Simulation summary

formula  system  method  remark  result
amorphous Si₃N₄ surface with 4.3 NH₂ nm⁻² and 4.3 NH nm⁻²  HfCl4 adsorbed on a full inhibitor layer of butanoic acid (bound by nPrCOOH + NH2* → C4H7O2* + NH3; 4.3 per nm²), less one molecule per cell,, cell footprint 1.16 nm², gas pressure set to 10 Pa  transition-state theory on rev-vdW-DF2//r2SCAN+rVV10  not checked against measurements; one patch of a glass that a learned potential made; the slab has a lower form; with estimated vibrations  log10 of the equilibrium fractional coverage by the intact molecule at 250 °C, ignoring reactions -1.7
OH-terminated amorphous Al₂O₃ (7.2 OH nm⁻²)  thiophene adsorbed, cell footprint 1.11 nm², gas pressure set to 10 Pa  transition-state theory on rev-vdW-DF2//r2SCAN+rVV10  not checked against measurements; includes a surface proton's move; one patch of a glass that a learned potential made; the slab has a lower form  log10 of the equilibrium fractional coverage by the intact molecule at 250 °C, ignoring reactions -6.5
clean (110) surface of tungsten  WCl5 adsorbed on a full inhibitor layer of aniline (bound by aniline → C6H6N* + ½ H2; 2.0 per nm²), less one molecule per cell,, cell footprint 1.48 nm², gas pressure set to 10 Pa  transition-state theory on optB88-vdW//r2SCAN+rVV10  not checked against measurements; with estimated vibrations  log10 of the equilibrium fractional coverage by the intact molecule at 400 °C, ignoring reactions 0.0
clean (0001) surface of ruthenium  tetrakis(ethylmethylamido)hafnium adsorbed on a full inhibitor layer of butanal (bound by butanal → C4H7O* + ½ H2; 3.8 per nm²), less one molecule per cell,, cell footprint 1.57 nm², gas pressure set to 10 Pa  transition-state theory on optB88-vdW//r2SCAN+rVV10  not checked against measurements; with estimated vibrations  log10 of the equilibrium fractional coverage by the intact molecule at 250 °C, ignoring reactions -4.4